Calculated properties

Within DFT-PBEsol, Ag3In3Sn2 (Pmm2) is found to have a computed band gap of 0.00 eV. Within DFT-r2SCAN, LaSc5Al2O12 (Cm) (keeping the LaY5Al2O12 lattice) is found to have a computed band gap of 4.18 eV.